Computed values

SevenNet-0+D3(BJ) (machine-learned potential) predicts that I substituting for Te (site 1 of 5) in MgCd2ZnTe4 (space group C2) (1 in 16) has a substitution energy of -0.50 eV.
optB88-vdW predicts that substitutional Pb on the Ga site in HfZn3Ga3 (space group R-3m, No. 166) (sublattice concentration 1/12) has a substitution energy of 1.14 eV.